Calculated properties

Formula & Symmetry & System & Theory & Remark & Density of states within about 0.4 eV of the Fermi level [states/eV per atom] \\
\hline
AlB2-type NbB$_{2}$ & P6/mmm, no. 191 & point defect Pd$_{\mathrm{Nb}}$, 1/8 substitution & OFR2 & - & 0.307 \\
γ-Ti3O5 & C2/c & W substituting for Ti (site 1 of 2), 4.17% W & r2SCAN+SOC & doubtful: a missing or small moment may come from starting with too little spin, or none & 0.620 \\